Computed values

r2SCAN+rVV10 gives LiSeH [P41] a change of the mean refractive index with pressure of 30.76 10⁻³ per GPa, a largest acousto-optic figure of merit for longitudinal sound of 38.58 10⁻¹⁵ s³/kg and a largest Brillouin figure n⁷p²/ρv of 693 10⁻⁹ m² s/kg.
r2SCAN meta-GGA gives Bi2ScO4Br [P4/mmm] a change of the mean refractive index with pressure of 9.14 10⁻³ per GPa, a largest stress-optic coefficient of 15.1 per TPa, a largest acousto-optic figure of merit for longitudinal sound of 14.7 10⁻¹⁵ s³/kg and a largest Brillouin figure n⁷p²/ρv of 426.2 10⁻⁹ m² s/kg.
r2SCAN+rVV10 predicts that Cs2P2Se6 [Immm] has a change of the mean refractive index with pressure of 160.99 10⁻³ per GPa, a largest stress-optic coefficient of 141.8 per TPa, a largest acousto-optic figure of merit for longitudinal sound of 572.18 10⁻¹⁵ s³/kg and a largest Brillouin figure n⁷p²/ρv of 4926.6 10⁻⁹ m² s/kg.
r2SCAN+rVV10 gives rocksalt calcium telluride [Fm-3m] a change of the mean refractive index with pressure of 15.32 10⁻³ per GPa, a largest stress-optic coefficient of 9.59 per TPa, a largest acousto-optic figure of merit for longitudinal sound of 10.5 10⁻¹⁵ s³/kg and a largest Brillouin figure n⁷p²/ρv of 446.3 10⁻⁹ m² s/kg.
r2SCAN+rVV10 gives RbCu3Cl4 [I222] a change of the mean refractive index with pressure of 48.89 10⁻³ per GPa, a largest stress-optic coefficient of 77.3 per TPa, a largest acousto-optic figure of merit for longitudinal sound of 76.73 10⁻¹⁵ s³/kg and a largest Brillouin figure n⁷p²/ρv of 977.6 10⁻⁹ m² s/kg.
r2SCAN+rVV10 gives RbTl2BSe3 [P21/c] a change of the mean refractive index with pressure of 95.04 10⁻³ per GPa, a largest stress-optic coefficient of 64.67 per TPa, a largest acousto-optic figure of merit for longitudinal sound of 436.6 10⁻¹⁵ s³/kg and a largest Brillouin figure n⁷p²/ρv of 3890.1 10⁻⁹ m² s/kg.
r2SCAN+rVV10 predicts that Cs2NaSbCl6 double perovskite has a change of the mean refractive index with pressure of 21.85 10⁻³ per GPa, a largest stress-optic coefficient of 5.6 per TPa, a largest acousto-optic figure of merit for longitudinal sound of 11.1 10⁻¹⁵ s³/kg and a largest Brillouin figure n⁷p²/ρv of 210 10⁻⁹ m² s/kg.
r2SCAN meta-GGA predicts that PbPdF6 [R-3] has a change of the mean refractive index with pressure of 10.67 10⁻³ per GPa, a largest acousto-optic figure of merit for longitudinal sound of 41.66 10⁻¹⁵ s³/kg and a largest Brillouin figure n⁷p²/ρv of 222.2 10⁻⁹ m² s/kg.